Simulation summary

zinc-blende MnSe [F-43m] was studied in r2SCAN, where its C11 equals 64.5 GPa, its C12 equals 45.7 GPa and its C44 equals 20.4 GPa. Within r2SCAN, Hf3Ni2Zn3 [P-62m] is found to have a C11 of 173 GPa, a C12 of 102 GPa, a C13 of 123 GPa, a C33 of 166 GPa and a C44 of 76.5 GPa. Sc3MnRu2 [P4/mmm] was studied in r2SCAN, where its C11 equals 218 GPa, its C12 equals 69.4 GPa, its C13 equals 70.0 GPa, its C33 equals 151 GPa, its C44 equals 52.9 GPa and its C66 equals 57.0 GPa. Mg6In5Sn [Immm] was studied in r2SCAN, where its C11 equals 76.4 GPa, its C12 equals 29.6 GPa, its C13 equals 33.8 GPa, its C22 equals 85.4 GPa, its C23 equals 31.9 GPa and its C33 equals 72.9 GPa.